Calculated properties

amorphous InGaZnO4 of low density (4.75 g/cm³), O atom (neighbours Zn at 2.08 Å (which has 4 O), In at 2.08 Å (5 O), In at 2.12 Å (4 O), Ga at 2.12 Å (5 O)), defect-free, quenched sample 6
functional: HSE06 ΔSCF on r2SCAN geometries
remark: not checked against measurements; a learned potential made the glass
O 1s XPS binding energy shift vs. the mean over O atoms in the defect-free film: 0.06 eV